Relaxed structures from a DFT study of these cases:
- a 2-atom Nb cluster on bare TiN(111), ending in Ti
- a single Nb adatom on bare TiN(111), ending in Ti
- a 3-atom Nb cluster on bare TiN(111), ending in Ti
- a 4-atom Nb cluster on bare TiN(111), ending in Ti
- a 5-atom Nb cluster on bare TiN(111), ending in Ti
- a 6-atom Nb cluster on bare TiN(111), ending in Ti

They can include metastable forms and reference structures, such as a clean host or a free molecule. Learned potentials proposed many of the starting structures, and made any amorphous part.

A slab (N36Nb5O12Ti48), relaxed in RPBE with the first 48 atoms held:
101
Lattice="10.3475 0 0 -5.1737 8.9612 0 0 0 26.7" pbc="T T F"
O 1.725 0 2
O 6.898 0 2
O -0.862 1.494 2
O 4.311 1.494 2
O 1.725 2.987 2
O 6.898 2.987 2
O -0.862 4.481 2
O 4.311 4.481 2
O -3.449 5.974 2
O 1.725 5.974 2
O -0.862 7.468 2
O 4.311 7.468 2
Ti 3.449 0 2.95
Ti 8.623 0 2.95
Ti 0.862 1.494 2.95
Ti 6.036 1.494 2.95
Ti -1.725 2.987 2.95
Ti 3.449 2.987 2.95
Ti 0.862 4.481 2.95
Ti 6.036 4.481 2.95
Ti -1.725 5.974 2.95
Ti 3.449 5.974 2.95
Ti -4.312 7.468 2.95
Ti 0.862 7.468 2.95
N 0 0 4.17
N 5.174 0 4.17
N 2.587 1.494 4.17
N 7.761 1.494 4.17
N 0 2.987 4.17
N 5.174 2.987 4.17
N -2.587 4.481 4.17
N 2.587 4.481 4.17
N 0 5.974 4.17
N 5.174 5.974 4.17
N -2.587 7.468 4.17
N 2.587 7.468 4.17
Ti 1.725 0 5.389
Ti 6.898 0 5.389
Ti -0.862 1.494 5.389
Ti 4.311 1.494 5.389
Ti 1.725 2.987 5.389
Ti 6.898 2.987 5.389
Ti -0.862 4.481 5.389
Ti 4.311 4.481 5.389
Ti -3.449 5.974 5.389
Ti 1.725 5.974 5.389
Ti -0.862 7.468 5.389
Ti 4.311 7.468 5.389
N -1.721 5.974 6.648
N 3.452 0.003 6.654
N 8.62 0.004 6.663
N 0.863 1.481 6.661
N 6.037 1.507 6.661
N -1.722 2.985 6.654
N 3.447 2.984 6.663
N 0.869 4.473 6.655
N 6.029 4.488 6.662
N 3.443 5.974 6.666
N 0.869 7.475 6.655
N 6.029 7.461 6.662
Ti 5.187 0.022 7.911
Ti 2.585 1.486 7.923
Ti 7.759 1.501 7.923
Ti 0.013 2.966 7.91
Ti 5.165 3.007 7.93
Ti 2.591 4.468 7.925
Ti 7.756 4.48 7.895
Ti 0.016 5.975 7.876
Ti 5.149 5.974 7.93
Ti -2.591 7.469 7.895
Ti 2.591 7.48 7.925
Ti 5.165 8.941 7.93
N 6.874 2.997 9.149
N -0.854 4.479 9.113
N -3.434 5.974 9.142
N 1.741 5.974 9.135
N -0.854 7.47 9.113
N 6.902 0.023 9.181
N -0.855 1.482 9.165
N 4.319 1.505 9.166
N 1.729 2.964 9.181
N 4.293 4.48 9.202
N 4.293 7.469 9.202
N -3.474 8.952 9.15
Ti 8.62 0.019 10.324
Ti 0.846 1.485 10.335
Ti 6.02 1.504 10.337
Ti -1.737 3.025 10.289
Ti 3.446 2.969 10.325
Ti 0.848 4.499 10.286
Ti 6.091 4.5 10.302
Ti -1.666 5.974 10.349
Ti 3.426 5.974 10.317
Ti -4.257 7.448 10.302
Ti 0.848 7.449 10.287
Ti -1.737 8.924 10.288
Nb -0.369 3.462 12.527
Nb -0.371 8.485 12.528
Nb -2.555 4.599 12.687
Nb -2.55 7.345 12.691
Nb 0.069 5.971 12.751

A slab (N36Nb5O12Ti48, net moment 2.7 μB), relaxed in r2SCAN+rVV10 with the first 48 atoms held:
101
Lattice="10.3475 0 0 -5.1737 8.9612 0 0 0 26.7" pbc="T T F"
O 1.725 0 2
O 6.898 0 2
O -0.862 1.494 2
O 4.311 1.494 2
O 1.725 2.987 2
O 6.898 2.987 2
O -0.862 4.481 2
O 4.311 4.481 2
O -3.449 5.974 2
O 1.725 5.974 2
O -0.862 7.468 2
O 4.311 7.468 2
Ti 3.449 0 2.95
Ti 8.623 0 2.95
Ti 0.862 1.494 2.95
Ti 6.036 1.494 2.95
Ti -1.725 2.987 2.95
Ti 3.449 2.987 2.95
Ti 0.862 4.481 2.95
Ti 6.036 4.481 2.95
Ti -1.725 5.974 2.95
Ti 3.449 5.974 2.95
Ti -4.312 7.468 2.95
Ti 0.862 7.468 2.95
N 0 0 4.17
N 5.174 0 4.17
N 2.587 1.494 4.17
N 7.761 1.494 4.17
N 0 2.987 4.17
N 5.174 2.987 4.17
N -2.587 4.481 4.17
N 2.587 4.481 4.17
N 0 5.974 4.17
N 5.174 5.974 4.17
N -2.587 7.468 4.17
N 2.587 7.468 4.17
Ti 1.725 0 5.389
Ti 6.898 0 5.389
Ti -0.862 1.494 5.389
Ti 4.311 1.494 5.389
Ti 1.725 2.987 5.389
Ti 6.898 2.987 5.389
Ti -0.862 4.481 5.389
Ti 4.311 4.481 5.389
Ti -3.449 5.974 5.389
Ti 1.725 5.974 5.389
Ti -0.862 7.468 5.389
Ti 4.311 7.468 5.389
N 3.437 0 6.615
N 0.843 1.494 6.632
N 6.035 1.494 6.603
N -1.721 2.996 6.626
N 3.437 2.987 6.616
N 0.863 4.473 6.633
N 6.046 4.49 6.622
N -1.718 5.981 6.63
N 3.456 5.967 6.63
N -4.311 7.475 6.633
N 0.873 7.458 6.622
N 3.453 8.953 6.626
Ti 7.76 1.494 7.827
Ti 5.162 3 7.807
Ti -0.012 8.949 7.807
Ti 2.561 1.494 7.854
Ti -0.018 2.99 7.893
Ti -2.565 4.501 7.87
Ti 2.586 4.478 7.878
Ti 0.013 5.959 7.871
Ti 5.187 5.99 7.871
Ti 2.609 7.448 7.869
Ti -2.587 7.47 7.878
Ti 5.156 8.959 7.893
N 4.297 1.494 9.017
N 6.903 2.991 9.029
N 1.73 8.958 9.029
N 1.716 0.004 9.088
N 9.468 1.494 9.1
N 1.716 2.984 9.088
N -0.857 4.488 9.126
N 4.313 4.488 9.056
N -3.434 5.993 9.104
N 1.74 5.956 9.104
N -0.861 7.461 9.056
N 4.317 7.46 9.126
Ti 3.492 0.035 10.237
Ti 0.896 1.494 10.239
Ti 6.029 1.494 10.17
Ti 3.491 2.953 10.237
Ti 6.018 4.444 10.155
Ti 0.877 4.467 10.239
Ti -1.705 5.998 10.232
Ti 3.469 5.951 10.232
Ti -4.297 7.482 10.239
Ti 0.845 7.505 10.155
Ti 8.565 0.049 10.262
Ti 8.564 2.939 10.262
Nb 7.485 1.494 12.45
Nb 5.357 3.126 12.382
Nb 0.183 8.823 12.384
Nb 2.858 1.494 12.48
Nb 4.71 1.495 14.068

A slab (N36Nb5O12Ti48, net moment 1.3 μB), relaxed in RPBE with the first 48 atoms held:
101
Lattice="10.3475 0 0 -5.1737 8.9612 0 0 0 26.7" pbc="T T F"
O 1.725 0 2
O 6.898 0 2
O -0.862 1.494 2
O 4.311 1.494 2
O 1.725 2.987 2
O 6.898 2.987 2
O -0.862 4.481 2
O 4.311 4.481 2
O -3.449 5.974 2
O 1.725 5.974 2
O -0.862 7.468 2
O 4.311 7.468 2
Ti 3.449 0 2.95
Ti 8.623 0 2.95
Ti 0.862 1.494 2.95
Ti 6.036 1.494 2.95
Ti -1.725 2.987 2.95
Ti 3.449 2.987 2.95
Ti 0.862 4.481 2.95
Ti 6.036 4.481 2.95
Ti -1.725 5.974 2.95
Ti 3.449 5.974 2.95
Ti -4.312 7.468 2.95
Ti 0.862 7.468 2.95
N 0 0 4.17
N 5.174 0 4.17
N 2.587 1.494 4.17
N 7.761 1.494 4.17
N 0 2.987 4.17
N 5.174 2.987 4.17
N -2.587 4.481 4.17
N 2.587 4.481 4.17
N 0 5.974 4.17
N 5.174 5.974 4.17
N -2.587 7.468 4.17
N 2.587 7.468 4.17
Ti 1.725 0 5.389
Ti 6.898 0 5.389
Ti -0.862 1.494 5.389
Ti 4.311 1.494 5.389
Ti 1.725 2.987 5.389
Ti 6.898 2.987 5.389
Ti -0.862 4.481 5.389
Ti 4.311 4.481 5.389
Ti -3.449 5.974 5.389
Ti 1.725 5.974 5.389
Ti -0.862 7.468 5.389
Ti 4.311 7.468 5.389
N 6.035 1.494 6.64
N 3.439 0.001 6.65
N 0.845 1.494 6.666
N -1.722 2.995 6.66
N 3.439 2.987 6.65
N 0.864 4.473 6.665
N 6.046 4.49 6.657
N -1.717 5.981 6.663
N 3.457 5.968 6.663
N -4.31 7.476 6.665
N 0.872 7.458 6.657
N 3.451 8.953 6.66
Ti 2.562 1.494 7.913
Ti 7.759 1.494 7.892
Ti -0.019 2.991 7.942
Ti 5.164 3 7.868
Ti -2.563 4.5 7.924
Ti 2.588 4.479 7.929
Ti 0.015 5.957 7.925
Ti 5.189 5.992 7.924
Ti 2.61 7.448 7.924
Ti -2.586 7.47 7.93
Ti -0.01 8.949 7.869
Ti 5.154 8.957 7.943
N 4.296 1.494 9.102
N 6.902 2.991 9.112
N 4.314 4.487 9.136
N -0.859 7.461 9.136
N 1.728 8.958 9.112
N 1.716 0.005 9.166
N 9.469 1.494 9.177
N 1.716 2.983 9.166
N -0.856 4.488 9.212
N -3.432 5.996 9.187
N 1.742 5.953 9.187
N 4.318 7.461 9.212
Ti 6.021 4.449 10.245
Ti 0.848 7.499 10.247
Ti 3.486 0.03 10.338
Ti 0.885 1.494 10.328
Ti 6.024 1.494 10.28
Ti 3.487 2.957 10.337
Ti 0.88 4.461 10.327
Ti 3.473 5.95 10.319
Ti -1.701 5.999 10.319
Ti -4.294 7.487 10.327
Ti 8.567 0.047 10.35
Ti 8.567 2.941 10.35
Nb 5.347 3.141 12.527
Nb 0.171 8.812 12.53
Nb 2.839 1.494 12.615
Nb 7.461 1.494 12.606
Nb 4.712 1.492 14.251

A slab (N36Nb6O12Ti48), relaxed in PBEsol with the first 48 atoms held:
102
Lattice="10.3475 0 0 -5.1737 8.9612 0 0 0 26.7" pbc="T T F"
O 1.725 0 2
O 6.898 0 2
O -0.862 1.494 2
O 4.311 1.494 2
O 1.725 2.987 2
O 6.898 2.987 2
O -0.862 4.481 2
O 4.311 4.481 2
O -3.449 5.974 2
O 1.725 5.974 2
O -0.862 7.468 2
O 4.311 7.468 2
Ti 3.449 0 2.95
Ti 8.623 0 2.95
Ti 0.862 1.494 2.95
Ti 6.036 1.494 2.95
Ti -1.725 2.987 2.95
Ti 3.449 2.987 2.95
Ti 0.862 4.481 2.95
Ti 6.036 4.481 2.95
Ti -1.725 5.974 2.95
Ti 3.449 5.974 2.95
Ti -4.312 7.468 2.95
Ti 0.862 7.468 2.95
N 0 0 4.17
N 5.174 0 4.17
N 2.587 1.494 4.17
N 7.761 1.494 4.17
N 0 2.987 4.17
N 5.174 2.987 4.17
N -2.587 4.481 4.17
N 2.587 4.481 4.17
N 0 5.974 4.17
N 5.174 5.974 4.17
N -2.587 7.468 4.17
N 2.587 7.468 4.17
Ti 1.725 0 5.389
Ti 6.898 0 5.389
Ti -0.862 1.494 5.389
Ti 4.311 1.494 5.389
Ti 1.725 2.987 5.389
Ti 6.898 2.987 5.389
Ti -0.862 4.481 5.389
Ti 4.311 4.481 5.389
Ti -3.449 5.974 5.389
Ti 1.725 5.974 5.389
Ti -0.862 7.468 5.389
Ti 4.311 7.468 5.389
N 3.443 0.008 6.622
N 0.869 1.498 6.611
N 6.027 1.494 6.61
N -1.716 2.987 6.602
N 3.439 2.994 6.617
N 0.862 4.498 6.617
N 6.034 4.471 6.608
N -1.721 5.979 6.613
N 3.451 5.969 6.609
N -4.298 7.456 6.612
N 0.857 7.479 6.615
N 3.455 8.958 6.599
Ti 7.764 1.479 7.795
Ti 0.021 2.997 7.828
Ti 7.761 4.47 7.813
Ti 5.191 5.945 7.834
Ti 2.573 7.463 7.819
Ti -5.146 8.947 7.81
Ti 5.154 0.008 7.854
Ti 2.584 1.513 7.853
Ti 5.147 2.982 7.851
Ti 2.572 4.489 7.86
Ti 0.005 6.009 7.855
Ti -2.578 7.47 7.858
N -0.855 1.508 9
N 6.874 2.986 9
N -0.853 4.482 9.024
N 4.33 7.457 8.979
N 1.736 8.95 9.026
N 4.293 1.5 9.108
N 1.72 3.015 9.106
N 4.324 4.453 9.086
N 1.696 5.984 9.101
N 6.89 5.976 9.056
N -0.843 7.509 9.111
N -3.444 8.953 9.067
Ti 8.681 0.01 10.138
Ti 6.093 1.503 10.145
Ti -1.741 5.945 10.111
Ti 3.468 6.007 10.097
Ti 3.425 0.007 10.184
Ti 0.814 1.488 10.152
Ti 3.457 2.996 10.187
Ti 8.575 2.993 10.165
Ti 0.796 4.47 10.212
Ti 6.103 4.472 10.224
Ti 0.924 7.504 10.207
Ti 5.971 7.498 10.233
Nb -2.224 4.777 12.296
Nb 3.784 7.201 12.293
Nb 0.169 0.07 12.489
Nb 7.606 0.654 12.467
Nb -0.743 2.402 12.471
Nb 6.646 2.92 12.531

A slab (N36Nb6O12Ti48), relaxed in PBEsol with the first 48 atoms held:
102
Lattice="10.3475 0 0 -5.1737 8.9612 0 0 0 26.7" pbc="T T F"
O 1.725 0 2
O 6.898 0 2
O -0.862 1.494 2
O 4.311 1.494 2
O 1.725 2.987 2
O 6.898 2.987 2
O -0.862 4.481 2
O 4.311 4.481 2
O -3.449 5.974 2
O 1.725 5.974 2
O -0.862 7.468 2
O 4.311 7.468 2
Ti 3.449 0 2.95
Ti 8.623 0 2.95
Ti 0.862 1.494 2.95
Ti 6.036 1.494 2.95
Ti -1.725 2.987 2.95
Ti 3.449 2.987 2.95
Ti 0.862 4.481 2.95
Ti 6.036 4.481 2.95
Ti -1.725 5.974 2.95
Ti 3.449 5.974 2.95
Ti -4.312 7.468 2.95
Ti 0.862 7.468 2.95
N 0 0 4.17
N 5.174 0 4.17
N 2.587 1.494 4.17
N 7.761 1.494 4.17
N 0 2.987 4.17
N 5.174 2.987 4.17
N -2.587 4.481 4.17
N 2.587 4.481 4.17
N 0 5.974 4.17
N 5.174 5.974 4.17
N -2.587 7.468 4.17
N 2.587 7.468 4.17
Ti 1.725 0 5.389
Ti 6.898 0 5.389
Ti -0.862 1.494 5.389
Ti 4.311 1.494 5.389
Ti 1.725 2.987 5.389
Ti 6.898 2.987 5.389
Ti -0.862 4.481 5.389
Ti 4.311 4.481 5.389
Ti -3.449 5.974 5.389
Ti 1.725 5.974 5.389
Ti -0.862 7.468 5.389
Ti 4.311 7.468 5.389
N 3.443 0.005 6.608
N 8.626 0.011 6.609
N 0.872 1.501 6.616
N 6.047 1.495 6.616
N -1.715 2.991 6.622
N 3.464 2.982 6.617
N 0.861 4.476 6.61
N 6.037 4.478 6.612
N -1.742 5.97 6.61
N 3.442 5.97 6.602
N 0.856 7.468 6.599
N 6.028 7.476 6.607
Ti 0.007 0.028 7.849
Ti 5.176 0.017 7.821
Ti 2.586 4.46 7.83
Ti -0.025 5.96 7.808
Ti 5.164 5.98 7.81
Ti -2.619 7.469 7.831
Ti 2.572 7.474 7.796
Ti 2.6 1.506 7.858
Ti 7.775 1.51 7.853
Ti 0.015 2.98 7.853
Ti 5.198 2.968 7.857
Ti 7.757 4.473 7.857
N 4.306 4.477 9.024
N 1.731 5.965 8.999
N -0.883 7.461 8.977
N 4.321 7.493 8.996
N 1.705 8.96 9.024
N 1.694 0.006 9.08
N -0.85 1.508 9.105
N 4.331 1.517 9.1
N 1.749 2.98 9.102
N 6.922 2.954 9.106
N -0.871 4.481 9.062
N -3.445 5.984 9.051
Ti 0.879 4.527 10.147
Ti 6.018 4.516 10.11
Ti 0.838 7.417 10.136
Ti -1.711 8.934 10.094
Ti 3.423 8.915 10.139
Ti 6.036 1.433 10.202
Ti 0.865 1.489 10.182
Ti -1.711 3.009 10.183
Ti 3.469 3.057 10.211
Ti -1.671 6.018 10.224
Ti 3.474 6.021 10.161
Ti 5.992 7.422 10.217
Nb 5.256 5.536 12.296
Nb -0.867 8.013 12.299
Nb 2.455 5.422 12.473
Nb -0.044 5.783 12.483
Nb 4.371 7.727 12.524
Nb 1.922 8.008 12.47

A slab (N36Nb6O12Ti48), relaxed in PBEsol with the first 48 atoms held:
102
Lattice="10.3475 0 0 -5.1737 8.9612 0 0 0 26.7" pbc="T T F"
O 1.725 0 2
O 6.898 0 2
O -0.862 1.494 2
O 4.311 1.494 2
O 1.725 2.987 2
O 6.898 2.987 2
O -0.862 4.481 2
O 4.311 4.481 2
O -3.449 5.974 2
O 1.725 5.974 2
O -0.862 7.468 2
O 4.311 7.468 2
Ti 3.449 0 2.95
Ti 8.623 0 2.95
Ti 0.862 1.494 2.95
Ti 6.036 1.494 2.95
Ti -1.725 2.987 2.95
Ti 3.449 2.987 2.95
Ti 0.862 4.481 2.95
Ti 6.036 4.481 2.95
Ti -1.725 5.974 2.95
Ti 3.449 5.974 2.95
Ti -4.312 7.468 2.95
Ti 0.862 7.468 2.95
N 0 0 4.17
N 5.174 0 4.17
N 2.587 1.494 4.17
N 7.761 1.494 4.17
N 0 2.987 4.17
N 5.174 2.987 4.17
N -2.587 4.481 4.17
N 2.587 4.481 4.17
N 0 5.974 4.17
N 5.174 5.974 4.17
N -2.587 7.468 4.17
N 2.587 7.468 4.17
Ti 1.725 0 5.389
Ti 6.898 0 5.389
Ti -0.862 1.494 5.389
Ti 4.311 1.494 5.389
Ti 1.725 2.987 5.389
Ti 6.898 2.987 5.389
Ti -0.862 4.481 5.389
Ti 4.311 4.481 5.389
Ti -3.449 5.974 5.389
Ti 1.725 5.974 5.389
Ti -0.862 7.468 5.389
Ti 4.311 7.468 5.389
N 8.626 0.007 6.605
N 0.865 1.5 6.615
N 6.039 1.494 6.606
N -1.716 3 6.611
N 3.451 2.973 6.617
N 0.869 4.479 6.61
N 6.032 4.474 6.609
N -1.728 5.981 6.607
N 3.445 5.966 6.604
N 0.865 7.471 6.601
N 6.026 7.469 6.61
N -1.728 8.958 6.614
Ti 0.006 0.019 7.834
Ti 7.774 1.518 7.833
Ti 5.182 2.982 7.839
Ti 2.596 4.453 7.845
Ti 7.75 4.494 7.834
Ti 0.011 5.977 7.809
Ti 5.168 5.955 7.827
Ti -2.618 7.48 7.837
Ti 2.587 7.468 7.818
Ti 0.002 8.953 7.829
Ti 2.582 1.472 7.856
Ti 0.014 3.001 7.856
N 4.307 1.482 9.029
N -0.855 4.474 9.034
N 1.707 5.996 9.023
N -0.829 7.473 9.012
N 4.321 7.468 8.989
N 1.73 8.948 9.013
N -0.847 1.523 9.066
N 1.727 2.98 9.094
N 6.906 3.004 9.07
N 4.314 4.451 9.076
N 6.862 5.973 9.069
N -3.466 8.96 9.109
Ti 6.038 1.438 10.141
Ti -1.678 5.985 10.072
Ti 3.418 5.997 10.122
Ti 5.992 7.453 10.142
Ti 3.443 8.952 10.123
Ti 0.858 1.496 10.177
Ti 3.439 2.969 10.178
Ti 8.612 2.987 10.161
Ti 6.024 4.475 10.163
Ti 0.858 4.567 10.212
Ti -1.659 8.925 10.182
Ti 0.935 7.504 10.366
Nb -0.729 6.332 12.273
Nb 4.827 0.46 12.368
Nb 7.359 0.764 12.428
Nb 2.091 5.29 12.388
Nb 3.487 7.437 12.409
Nb 1.016 7.459 13.479

A slab (N36Nb6O12Ti48, net moment 1.6 μB), relaxed in r2SCAN+rVV10 with the first 48 atoms held:
102
Lattice="10.3475 0 0 -5.1737 8.9612 0 0 0 26.7" pbc="T T F"
O 1.725 0 2
O 6.898 0 2
O -0.862 1.494 2
O 4.311 1.494 2
O 1.725 2.987 2
O 6.898 2.987 2
O -0.862 4.481 2
O 4.311 4.481 2
O -3.449 5.974 2
O 1.725 5.974 2
O -0.862 7.468 2
O 4.311 7.468 2
Ti 3.449 0 2.95
Ti 8.623 0 2.95
Ti 0.862 1.494 2.95
Ti 6.036 1.494 2.95
Ti -1.725 2.987 2.95
Ti 3.449 2.987 2.95
Ti 0.862 4.481 2.95
Ti 6.036 4.481 2.95
Ti -1.725 5.974 2.95
Ti 3.449 5.974 2.95
Ti -4.312 7.468 2.95
Ti 0.862 7.468 2.95
N 0 0 4.17
N 5.174 0 4.17
N 2.587 1.494 4.17
N 7.761 1.494 4.17
N 0 2.987 4.17
N 5.174 2.987 4.17
N -2.587 4.481 4.17
N 2.587 4.481 4.17
N 0 5.974 4.17
N 5.174 5.974 4.17
N -2.587 7.468 4.17
N 2.587 7.468 4.17
Ti 1.725 0 5.389
Ti 6.898 0 5.389
Ti -0.862 1.494 5.389
Ti 4.311 1.494 5.389
Ti 1.725 2.987 5.389
Ti 6.898 2.987 5.389
Ti -0.862 4.481 5.389
Ti 4.311 4.481 5.389
Ti -3.449 5.974 5.389
Ti 1.725 5.974 5.389
Ti -0.862 7.468 5.389
Ti 4.311 7.468 5.389
N 3.443 0.005 6.623
N 8.626 0.009 6.623
N 0.87 1.499 6.63
N 6.045 1.494 6.629
N -1.717 2.99 6.635
N 3.461 2.983 6.63
N 0.861 4.478 6.623
N 6.036 4.479 6.625
N -1.742 5.97 6.622
N 3.442 5.971 6.615
N 0.856 7.467 6.613
N 6.028 7.474 6.62
Ti 5.175 0.017 7.847
Ti -0.027 5.962 7.832
Ti 5.161 5.981 7.836
Ti 2.57 7.472 7.823
Ti 0.009 0.024 7.876
Ti 2.597 1.507 7.883
Ti 7.774 1.508 7.876
Ti 0.011 2.978 7.876
Ti 5.193 2.966 7.88
Ti 2.586 4.464 7.853
Ti 7.759 4.472 7.881
Ti -2.621 7.467 7.856
N 4.306 4.476 9.05
N 1.729 5.968 9.029
N -0.883 7.461 9.003
N 4.319 7.491 9.026
N 1.704 8.96 9.049
N 1.696 0.005 9.099
N -0.852 1.507 9.119
N 4.33 1.515 9.119
N 1.746 2.981 9.122
N 6.92 2.953 9.119
N -0.871 4.479 9.082
N -3.447 5.984 9.07
Ti -1.716 8.935 10.143
Ti 0.864 1.497 10.247
Ti -1.709 3.006 10.246
Ti 0.878 4.528 10.194
Ti 6.021 4.512 10.157
Ti 3.473 6.018 10.224
Ti 0.834 7.419 10.198
Ti 3.424 8.919 10.19
Ti 6.038 1.441 10.256
Ti 3.471 3.051 10.268
Ti -1.679 6.011 10.281
Ti 5.996 7.426 10.278
Nb 5.298 5.526 12.355
Nb -0.92 8.005 12.359
Nb 2.448 5.394 12.539
Nb 1.94 8.021 12.541
Nb -0.055 5.782 12.553
Nb 4.382 7.719 12.599

A slab (N36Nb6O12Ti48), relaxed in RPBE with the first 48 atoms held:
102
Lattice="10.3475 0 0 -5.1737 8.9612 0 0 0 26.7" pbc="T T F"
O 1.725 0 2
O 6.898 0 2
O -0.862 1.494 2
O 4.311 1.494 2
O 1.725 2.987 2
O 6.898 2.987 2
O -0.862 4.481 2
O 4.311 4.481 2
O -3.449 5.974 2
O 1.725 5.974 2
O -0.862 7.468 2
O 4.311 7.468 2
Ti 3.449 0 2.95
Ti 8.623 0 2.95
Ti 0.862 1.494 2.95
Ti 6.036 1.494 2.95
Ti -1.725 2.987 2.95
Ti 3.449 2.987 2.95
Ti 0.862 4.481 2.95
Ti 6.036 4.481 2.95
Ti -1.725 5.974 2.95
Ti 3.449 5.974 2.95
Ti -4.312 7.468 2.95
Ti 0.862 7.468 2.95
N 0 0 4.17
N 5.174 0 4.17
N 2.587 1.494 4.17
N 7.761 1.494 4.17
N 0 2.987 4.17
N 5.174 2.987 4.17
N -2.587 4.481 4.17
N 2.587 4.481 4.17
N 0 5.974 4.17
N 5.174 5.974 4.17
N -2.587 7.468 4.17
N 2.587 7.468 4.17
Ti 1.725 0 5.389
Ti 6.898 0 5.389
Ti -0.862 1.494 5.389
Ti 4.311 1.494 5.389
Ti 1.725 2.987 5.389
Ti 6.898 2.987 5.389
Ti -0.862 4.481 5.389
Ti 4.311 4.481 5.389
Ti -3.449 5.974 5.389
Ti 1.725 5.974 5.389
Ti -0.862 7.468 5.389
Ti 4.311 7.468 5.389
N 0.857 7.467 6.649
N 3.445 0.005 6.654
N 8.624 0.007 6.657
N 0.87 1.5 6.663
N 6.045 1.493 6.662
N -1.716 2.989 6.667
N 3.46 2.985 6.663
N 0.862 4.478 6.658
N 6.036 4.479 6.657
N -1.739 5.971 6.656
N 3.441 5.971 6.651
N 6.027 7.475 6.653
Ti 0.005 0.026 7.931
Ti 5.176 0.018 7.903
Ti 2.599 1.508 7.932
Ti 7.776 1.507 7.933
Ti 0.012 2.978 7.931
Ti 5.194 2.967 7.932
Ti 2.585 4.465 7.915
Ti 7.759 4.472 7.929
Ti -0.024 5.962 7.891
Ti 5.162 5.982 7.891
Ti -2.619 7.469 7.905
Ti 2.569 7.471 7.882
N 4.306 4.478 9.132
N -3.447 5.982 9.145
N 1.73 5.968 9.118
N -0.884 7.461 9.086
N 4.319 7.492 9.109
N 1.705 8.959 9.134
N 1.696 0.008 9.173
N -0.851 1.507 9.205
N 4.33 1.517 9.196
N 1.746 2.981 9.201
N 6.923 2.953 9.197
N -0.871 4.478 9.163
Ti 6.024 4.507 10.243
Ti -1.72 8.938 10.232
Ti 6.034 1.441 10.349
Ti 0.866 1.494 10.333
Ti -1.713 3.007 10.332
Ti 0.877 4.521 10.297
Ti 3.477 6.022 10.327
Ti 0.829 7.42 10.3
Ti 3.425 8.92 10.293
Ti 3.47 3.05 10.362
Ti -1.686 6.009 10.371
Ti 6.002 7.427 10.368
Nb 5.324 5.528 12.494
Nb -0.945 7.994 12.503
Nb 2.472 5.392 12.694
Nb -0.082 5.752 12.693
Nb 4.405 7.74 12.734
Nb 1.911 8.013 12.692

A slab (N36Nb6O12Ti48, net moment 1.6 μB), relaxed in r2SCAN+rVV10 with the first 48 atoms held:
102
Lattice="10.3475 0 0 -5.1737 8.9612 0 0 0 26.7" pbc="T T F"
O 1.725 0 2
O 6.898 0 2
O -0.862 1.494 2
O 4.311 1.494 2
O 1.725 2.987 2
O 6.898 2.987 2
O -0.862 4.481 2
O 4.311 4.481 2
O -3.449 5.974 2
O 1.725 5.974 2
O -0.862 7.468 2
O 4.311 7.468 2
Ti 3.449 0 2.95
Ti 8.623 0 2.95
Ti 0.862 1.494 2.95
Ti 6.036 1.494 2.95
Ti -1.725 2.987 2.95
Ti 3.449 2.987 2.95
Ti 0.862 4.481 2.95
Ti 6.036 4.481 2.95
Ti -1.725 5.974 2.95
Ti 3.449 5.974 2.95
Ti -4.312 7.468 2.95
Ti 0.862 7.468 2.95
N 0 0 4.17
N 5.174 0 4.17
N 2.587 1.494 4.17
N 7.761 1.494 4.17
N 0 2.987 4.17
N 5.174 2.987 4.17
N -2.587 4.481 4.17
N 2.587 4.481 4.17
N 0 5.974 4.17
N 5.174 5.974 4.17
N -2.587 7.468 4.17
N 2.587 7.468 4.17
Ti 1.725 0 5.389
Ti 6.898 0 5.389
Ti -0.862 1.494 5.389
Ti 4.311 1.494 5.389
Ti 1.725 2.987 5.389
Ti 6.898 2.987 5.389
Ti -0.862 4.481 5.389
Ti 4.311 4.481 5.389
Ti -3.449 5.974 5.389
Ti 1.725 5.974 5.389
Ti -0.862 7.468 5.389
Ti 4.311 7.468 5.389
N 8.624 0.007 6.619
N 0.864 1.499 6.63
N 6.04 1.493 6.62
N -1.717 2.999 6.625
N 3.452 2.974 6.629
N 0.868 4.479 6.623
N 6.032 4.475 6.623
N -1.728 5.981 6.621
N 3.445 5.967 6.618
N 0.866 7.471 6.615
N 6.026 7.469 6.623
N -1.728 8.958 6.627
Ti 0.009 5.978 7.832
Ti 2.586 7.468 7.845
Ti 0.004 0.019 7.861
Ti 2.581 1.473 7.881
Ti 7.774 1.517 7.859
Ti 0.012 3.002 7.882
Ti 5.182 2.983 7.864
Ti 2.598 4.453 7.867
Ti 7.75 4.492 7.859
Ti 5.169 5.955 7.853
Ti -2.62 7.48 7.859
Ti 0.002 8.951 7.854
N 1.709 5.993 9.05
N -0.834 7.473 9.035
N 4.321 7.468 9.014
N 1.728 8.95 9.042
N -0.848 1.522 9.089
N 4.307 1.482 9.05
N 1.729 2.979 9.114
N 6.907 3.005 9.091
N -0.855 4.475 9.058
N 4.314 4.453 9.099
N 6.861 5.974 9.086
N -3.466 8.959 9.121
Ti -1.683 5.983 10.12
Ti 6.037 1.444 10.195
Ti 0.86 1.494 10.239
Ti 3.441 2.965 10.231
Ti 8.615 2.99 10.22
Ti 6.027 4.477 10.224
Ti 3.421 5.998 10.177
Ti 5.994 7.456 10.199
Ti -1.665 8.927 10.234
Ti 3.443 8.951 10.179
Ti 0.863 4.561 10.261
Ti 0.933 7.505 10.427
Nb -0.768 6.327 12.336
Nb 4.809 0.474 12.434
Nb 7.355 0.771 12.507
Nb 2.087 5.255 12.456
Nb 3.483 7.43 12.483
Nb 0.985 7.438 13.554
